DFT results

* aluminum diboride (space group P6/mmm, hexagonal), +0.5% uniaxial strain along [0001]: r²SCAN density of states N(E) averaged over approximately EF ± 0.2 eV 0.117 states/eV per atom, strain energy 0.351 meV per atom, σ (uniaxial, tension positive) 2.116 GPa
* zirconium monogermanide (space group Cmcm, orthorhombic): HISS+SOC density of states N(E) averaged over approximately EF ± 0.2 eV 0.283 states/eV per atom, average electron speed at the Fermi level 4.379 10⁵ m/s
* VMo3 intermetallic (space group Fm-3m, cubic), on the lattice of VCr3: WC density of states N(E) averaged over approximately EF ± 0.2 eV 0.481 states/eV per atom, average electron speed at the Fermi level 7.652 10⁵ m/s
* Ta3Ir5 intermetallic (space group Amm2, orthorhombic), at 6 GPa: OFR2 density of states N(E) averaged over approximately EF ± 0.2 eV 0.546 states/eV per atom
* V2Mn3 intermetallic (space group I4/mmm, tetragonal), on the lattice of V2Ru3: r²SCAN (remark: doubtful) density of states N(E) averaged over approximately EF ± 0.2 eV 0.721 states/eV per atom, spin polarisation in the vicinity of the Fermi level -23.18 %, highest spin moment of any atom 3.318 Bohr magnetons
* TiNb2Mo5 intermetallic (space group I4/mmm, tetragonal): r²SCAN density of states N(E) averaged over approximately EF ± 0.2 eV 0.744 states/eV per atom
* CuPd intermetallic (space group P-6m2, hexagonal): SCAN+rVV10 density of states N(E) averaged over approximately EF ± 0.2 eV 0.448 states/eV per atom, average electron speed at the Fermi level 6.553 10⁵ m/s
* tantalum tetrafluoride (space group I4/mmm, tetragonal), -1% biaxial strain in the (001) plane: rVV10 density of states N(E) averaged over approximately EF ± 0.2 eV 0.598 states/eV per atom, strain energy 2.585 meV per atom, ⟨σ∥⟩ (tension positive) -3.345 GPa
* MoRu intermetallic (space group Pmmn, orthorhombic): r²SCAN density of states N(E) averaged over approximately EF ± 0.2 eV 0.840 states/eV per atom, average electron speed at the Fermi level 4.421 10⁵ m/s
* LuCo2BGe (space group I4mm): MS2 density of states N(E) averaged over approximately EF ± 0.2 eV 0.390 states/eV per atom
* Ba2Ni2SnSbGe4 (space group Amm2): HSE density of states N(E) averaged over approximately EF ± 0.2 eV 0.298 states/eV per atom
* Ca2IrPt3 intermetallic (space group R-3m, rhombohedral): optB88-vdW density of states N(E) averaged over approximately EF ± 0.2 eV 0.416 states/eV per atom, polycrystalline shear modulus in the Voigt-Reuss-Hill approximation 65.70 GPa, E_VRH 171.0 GPa, C11 237.4 GPa, C12 96.96 GPa, C13 90.24 GPa